First-principles data

AuPtAgO4 [P2/m], temperature: 300 by DFT-HSE06 -> lattice thermal conductivity along c at 300 K by the Boltzmann equation in HSE06 21.78 W/(m K)
AlInO3 [P6_3/mmc], temperature: 300, grain: 20 by DFT-HSE06 -> lattice thermal conductivity along c at 300 K by the Boltzmann equation in HSE06 24.45 W/(m K)
AgTlS2 [I-42d], temperature: 300 by DFT-HSE06 -> lattice thermal conductivity along c at 300 K by the Boltzmann equation in HSE06 2.44 W/(m K)
BaPbLa2Ga2O8 [P21], temperature: 300 by DFT-HSE06 -> lattice thermal conductivity along c at 300 K by the Boltzmann equation in HSE06 1.28 W/(m K)